{"formula": "MoNb₃N₄", "sg": "P-6m2", "xc": "MS2", "density of states within about 0.4 eV of the Fermi energy [states/eV per atom]": 0.333}
{"formula": "Cu₈Ca₂Sb₃As", "sg": "Amm2", "xc": "DFT (r2SCAN)", "volume [Å³ per atom]": 17.5}
{"formula": "HfBaAs₂", "sg": "R-3m", "case": "neutral Hf on the Ba site (HfBa), 28-atom supercell", "xc": "DFT (PBEsol)", "density of states within about 0.4 eV of the Fermi energy [states/eV per atom]": 0.268}
{"formula": "α-ZrI₂", "xc": "DFT (LDA)", "remark": "doubtful: the gap is so narrow that the bands may be inverted", "hole eff. mass (directional harmonic avg.) [mₑ]": 0.692}
{"formula": "Fe2GaAl", "sg": "P4/mmm", "case": "neutral Al vacancy, 32-atom cell", "xc": "hybrid DFT (HSE06)", "density of states within about 0.4 eV of the Fermi energy [states/eV per atom]": 0.285, "electron spin polarization in an energy window around E_F [%]": -13.08, "max. atomic spin moment m_s [Bohr magnetons]": 2.872}
{"formula": "ZrHfS₂Se₂", "sg": "Pm", "case": "sheet, 1L", "xc": "r²SCAN+D3(BJ)", "hole eff. mass (directional harmonic avg.) [mₑ]": 0.227}
{"formula": "In₂SrI₄", "sg": "C2/m", "case": "Br substitutional on I (BrI) (3-fold site), 1 of 20 replaced", "xc": "DFT (r2SCAN)", "calculated largest gap near E_F [eV]": 2.498, "calculated energy gap between occupied and unoccupied states [eV]": 2.498}
{"formula": "Zr2AgIn", "sg": "I4/mmm", "case": "Pb substituting for In, 1 in 8", "xc": "hybrid DFT (HSE06)", "density of states within about 0.4 eV of the Fermi energy [states/eV per atom]": 0.764}
{"formula": "NiTi₃Ge₂Si₂", "sg": "Pm", "xc": "DFT (r2SCAN)", "a-axis length [Å]": 4.921, "b lattice parameter [Å]": 3.623, "cell length c [Å]": 6.830}
{"formula": "RhFeSe₂", "sg": "P-4m2", "case": "sheet, N = 3 layers", "xc": "r²SCAN+D3(BJ)", "energy of cleavage [J/m2]": 0.52}
{"formula": "HfPbO₃(11-20)", "sg": "R-3", "case": "11.0 Å thick film", "xc": "BLYP", "ionization energy [eV]": 5.73}
{"formula": "MoW₂N₃", "sg": "P-6m2", "xc": "DFT (PBEsol)", "density of states within about 0.2 eV of the Fermi energy [states/eV per atom]": 0.526, "G_VRH [GPa]": 171.0, "modulus of elasticity (Hill average) [GPa]": 448.0, "elastic stiffness constant C11 [GPa]": 671.7, "elastic stiffness constant C12 [GPa]": 208.2, "elastic stiffness constant C13 [GPa]": 263.7}
{"formula": "SnPtO4", "sg": "Cmmm", "xc": "HISS+SOC", "calculated lowest direct bandgap [eV]": 2.722}
{"formula": "AlGaIn₄Sb₆", "sg": "C2", "case": "Sn substitutional on In (SnIn) (site 1 of 4), 1 of 12 replaced", "xc": "hybrid DFT (HSE06)", "remark": "doubtful: it includes the strain energy of another functional's geometry", "ΔE_sub [eV]": 0.29}
{"formula": "TiNa₂O₃(001)", "sg": "C2/c", "case": "5.0 Å thick film", "xc": "hybrid DFT (HSE06)", "average nearest-neighbor distance ⟨d_NN⟩ [Å]": 1.933, "film thickness t from the outermost nuclear positions [Å]": 4.578, "shortest interatomic contact [Å]": 1.741}
{"formula": "InZnBa₂(110)", "sg": "Fm-3m", "case": "11.6 Å thick film", "xc": "AM05", "density of states within about 0.2 eV of the Fermi energy [states/eV per atom]": 0.892}